r2SCAN+rVV10 gives a (101)-oriented NaCuS2 surface [P2_1/c] an E_surf of 0.5 J/m^2. GGA-PBEsol predicts that the (110) surface of Nb4CoSi [P4/mcc] (no spin) has an E_surf of 2.8 J/m^2. r²SCAN predicts that a (110)-oriented CaZrSi2O7 surface [C2] has an E_surf of 1.5 J/m^2. r²SCAN predicts that the (111) surface of ZrTi2Ni [Cmcm] (no spin) has an E_surf of 2.2 J/m^2. r²SCAN predicts that the (211) surface of Fe4Ni5 [I4/mmm] has an E_surf of 2.5 J/m^2. r²SCAN predicts that a (10-1)-oriented BiAl(BO3)2 surface [C2] has an E_surf of 0.9 J/m^2. r2SCAN+rVV10 predicts that the (021) surface of Na2PdS2 [Cmc21] has an E_surf of 0.6 J/m^2. r²SCAN gives a (11-21)-oriented TiMnFe4 surface [P-3m1] an E_surf of 2.3 J/m^2. r²SCAN predicts that a (211)-oriented HfVMo surface [Imma] has an E_surf of 2.6 J/m^2. r2SCAN+rVV10 gives a (010)-oriented Cd3Se2S surface [Cc] an E_surf of 0.5 J/m^2. r2SCAN+rVV10 predicts that a (111)-oriented Heusler Co2NbAl surface [Fm-3m] has an E_surf of 3.3 J/m^2. r²SCAN gives the (111) surface of Ta2WOs [Fm-3m] an E_surf of 3.7 J/m^2. r²SCAN predicts that a (10-11)-oriented Ti3V2Si3 surface [P6_3/mcm] has an E_surf of 2.5 J/m^2. r²SCAN gives the (20-21) surface of ScRuGe [P-62m] an E_surf of 1.9 J/m^2. r²SCAN gives a (100)-oriented Y3Ag surface [Pnma] an E_surf of 1.1 J/m^2. r²SCAN predicts that a (100)-oriented Hf3ZnO surface [Pm-3m] has an E_surf of 1.4 J/m^2. r²SCAN predicts that a (01-11)-oriented ordered K1.5Na0.5FeO4 surface [P-3m1] has an E_surf of 0.4 J/m^2. GGA-PBEsol gives a (100)-oriented perovskite CaNbO3 surface an E_surf of 1.4 J/m^2. r²SCAN gives a (110)-oriented Ca2Ga7Ge surface [P-4m2] an E_surf of 0.6 J/m^2. r²SCAN gives a (210)-oriented ordered BeSiAs1.5P0.5 surface [C2] an E_surf of 1.1 J/m^2. r²SCAN predicts that a (111)-oriented ScMn2BC surface [Cmcm] has an E_surf of 2.4 J/m^2. r2SCAN+rVV10 predicts that the (001) surface of SbAsS3 [Pnma] has an E_surf of 0.2 J/m^2. r²SCAN predicts that a (11-21)-oriented Ti2Mn3Ge surface [P6_3/mmc] has an E_surf of 1.8 J/m^2. r2SCAN+rVV10 gives the (021) surface of mullite-type Al5O6(BO3) (remark: may be polar) an E_surf of 1.6 J/m^2.